Task: estimate the Boltzmann equation in PET-MAD, on a structure that the potential relaxed and DFT didn't result for Li2BaBe4As4 [I4/mmm] (temperature: 300).
Answer: share of the lattice thermal conductivity that is tunnelling between modes at 300 K by the Boltzmann equation in a learned potential 5.19 %, share of the heat-carrying phonons' scattering that is by four-phonon collisions at 300 K by the Boltzmann equation in a learned potential 10.5 %, free path beyond which half of the heat is carried at 300 K by the Boltzmann equation in a learned potential 12.3 nm, lattice thermal conductivity along a at 300 K by the Boltzmann equation in a learned potential 6.24 W/(m K), lattice thermal conductivity along b at 300 K by the Boltzmann equation in a learned potential 6.24 W/(m K) and lattice thermal conductivity along c at 300 K by the Boltzmann equation in a learned potential 2.82 W/(m K)

Task: estimate the phonons at Γ and the response to a field (r2SCAN+rVV10) result for OsMo2Te4 [P-1] (temperature: 600, bands: hse06, carriers: holes, doping: 19).
Answer: static permittivity, as AMSET was given it 18.5 and polar phonon's effective energy 21 meV

Task: estimate the r²SCAN result for Ho2Al [Pnma].
Answer: bulk modulus 59 GPa

Task: estimate the r²SCAN result for Ir2B [P21/m].
Answer: formation energy -0.20 eV per atom

Q: What does r²SCAN give for Pb2YRuO6 [C2/m]?
A: The shear modulus is 46 GPa and the Young's modulus is 124 GPa.

Q: What does r²SCAN give for RbKTa2O6 [R3m]?
A: The density is 7.45 g/cm³, the energy above competing phases is 13 meV/atom and the cohesive energy is 6.33 eV/atom.

Task: estimate the r2SCAN+rVV10 result for the (01-18) surface of MgPo [R-3m].
Answer: surface energy 0.44 J/m²

Task: estimate the r2SCAN+rVV10 result for Ca2Bi [I4/mmm].
Answer: lattice thermal conductivity in its best direction at 300 K by the Boltzmann equation in r2SCAN 3.13 W/(m K)

Q: What does PBEsol, with HSE06's band energies give for Y2TeS2 [Immm] (carriers: holes)?
A: The weighted hole mobility, the mobility times the density-of-states mass to the power 3/2 is 21 cm²/(V s), the momentum relaxation time of holes is 11 fs, the size of the Seebeck coefficient with 10¹⁸ holes per cm³, by that model is 430 μV/K and the holes' density-of-states mass on HSE06's bands is 0.68 mₑ.

Q: What does r2SCAN+U give for SrCu10O6 [C2]?
A: The share of the heat-carrying phonons' scattering that is by four-phonon collisions at 300 K by the Boltzmann equation in r2SCAN+U is 17.0 %.

Q: What does HSE06, without spin-orbit coupling give for rock-salt CaO [Fm-3m] (wavelength: 193, thickness: 2000, diameter: 50, bias: 3, gap: HSE06, bands: semilocal)?
A: The calculated band gap in the photodiode is 5.31 eV.

Q: What does r²SCAN give for MgHg2(1 1 1) [P4/nmm]?
A: The work function is 3.96 eV.

Q: What does r²SCAN give for Li8Ta3W2Sb5O30 [P1]?
A: The bulk modulus is 137 GPa.

Q: What does r²SCAN give for Mn4AsTe2 [I4/mmm]?
A: The bulk modulus is 18 GPa.

Q: What does r²SCAN give for chalcopyrite BeSiP2?
A: The density is 2.46 g/cm³, the energy above competing phases is -153 meV/atom and the cohesive energy is 4.26 eV/atom.

Q: What does LDA give for rock salt indium phosphide?
A: The repulsion by spin fluctuations μₛ is 0.13.

Task: estimate the r²SCAN result for CaAl2Si2O8 [P-3c1].
Answer: electronic permittivity by r2SCAN 2.53

Q: What does Boltzmann equation in r2SCAN+rVV10 give for hexagonal GST124 [R-3m] (temperature: 300)?
A: The mean width of the phonons, as a share of their frequency, at 300 K by the Boltzmann equation in r2SCAN is 8.19 %.

Q: What does G0W0 with spin-orbit coupling give for MgZn4Be3Te8 [P-4]?
A: The calculated band gap is 3.02 eV.

Q: What does strained cells' levels (r2SCAN, without spin-orbit coupling) give for MgSb2I2 [P-3m1] (temperature: 600, bands: hse06, carriers: holes, doping: 19)?
A: The holes' deformation potential is 3.1 eV.

Task: estimate the r2SCAN+rVV10 result for hafnium oxysulfide (HfOS) [I4/m].
Answer: volume 17.7 Å³ per atom

Task: estimate the r2SCANh result for CuNi3O4 [I4/mcm].
Answer: calculated band gap 1.66 eV

Q: What does r²SCAN give for Pb2TiO4 [P42/mbc]?
A: The calculated least direct gap is 2.31 eV.

Task: estimate the PBEsol result for Cs6CdTl6Ge6(10-11) [R-3].
Answer: surface energy 0.13 J/m²

Task: estimate the r²SCAN result for Rh3Sn2Bi(11-22) [P-62m].
Answer: surface energy 1.34 J/m²

Q: What does Boltzmann equation in r2SCAN give for Ca5Pb3Zr8O24 [R3]?
A: The ratio of the best direction's lattice thermal conductivity to the worst's at 300 K by the Boltzmann equation in r2SCAN is 1.20, the lattice thermal conductivity in its worst direction at 300 K by the Boltzmann equation in r2SCAN is 1.86 W/(m K), the mean width of the phonons, as a share of their frequency, in r2SCAN at 300 K is 3.6 % and the mean lattice thermal conductivity at 300 K by the Boltzmann equation in r2SCAN is 2.12 W/(m K).

Q: What does r²SCAN give for AgGaI4 [I-4]?
A: The formation energy is -0.52 eV per atom.

Q: What does r²SCAN give for PbLa2ZnS5 [I4/mcm]?
A: The volume is 23.6 Å³ per atom.

Q: What does r2SCAN, for the best-conducting or the mean polarisation give for MnPtGe [F-43m] (remark: above a zero of ε1 at 1.84 eV that is too damped to count)?
A: The energy of the lowest plasmon for the best-conducting or the mean polarisation is 15.55 eV.

Task: estimate the HSE06 result for Cs2Tl8LuAl9Ge10O40 [P-4] (remark: without LO-TO splitting).
Answer: highest zone-center phonon 979 cm⁻¹

Q: What does r2SCAN with the coupling to phonons give for ScHf3C4 [Pm-3m]?
A: The Sommerfeld coefficient γ in r2SCAN is 6.19 mJ/(mol K²).

Q: What does r²SCAN give for CaTaS3 [Pnma]?
A: The plasma frequency along a is 0.63 eV, the plasma frequency along b is 3.24 eV and the plasma frequency along c is 0.28 eV.